First-principles data

[DFT-r2SCAN] Ba2Cd3Ge4Zn (C222), cell parameters taken from Ba2MgCd3Ge4: mean distance to the nearest neighbour = 2.866 Å, mean distance from the Zn site to its 4 nearest neighbours = 2.721 Å
[LAK] Br4HgPbTl2 (C2/m): hole mass (harmonic mean over directions) = 0.564 m_e